Computed values

We ran HSEsol on substitutional copper on the palladium site in palladium nickel aluminum phosphide PdNi4AlP (#123) (sublattice concentration 1/4) and found that its DOS within ~0.4 eV of EF is 0.190 states/eV per atom. When a neutral germanium-on-platinum antisite in iridium platinum germanide IrPtGe (#216) (supercell size: 24 atoms) is calculated with hybrid DFT (HSE06), the DOS within ~0.4 eV of EF is 0.211 states/eV per atom. We ran hybrid DFT (HSE06) on Hf3Ru4Al intermetallic (#166) and found that its DOS within ~0.4 eV of EF is 0.316 states/eV per atom. When substitutional zinc on the copper site in ScPd2Cu intermetallic (#123) (sublattice concentration 1/8) is calculated with DFT-PBEsol, the DOS within ~0.4 eV of EF is 0.458 states/eV per atom. When Co4Fe8GeSi3 (#215) is calculated with hybrid DFT (HSE06), the DOS within ~0.4 eV of EF is 0.346 states/eV per atom, the spin polarization near the Fermi level is -23.58 % and the maximum local spin moment is 3.120 μB. When substitutional zirconium on the titanium site (site 1 of 2) in strontium titanium oxide SrTi4O8 (#166) (sublattice concentration 1/8) is calculated with DFT-PBEsol, the DOS within ~0.4 eV of EF is 0.575 states/eV per atom. We ran DFT-PBEsol on substitutional iron on the cobalt site in L21 AlCo2Nb (sublattice concentration 1/16) and found that its DOS within ~0.4 eV of EF is 0.528 states/eV per atom, its spin polarization near the Fermi level is 25.44 %, its total magnetic moment per cell is 14.96 μB and its maximum local spin moment is 0.999 μB. We ran rev-vdW-DF2 on N substituting for S (site 2 of 2) in TaW3S2Se6 (P3m1) (1 in 6) and found that its DOS within ~0.4 eV of EF is 0.277 states/eV per atom.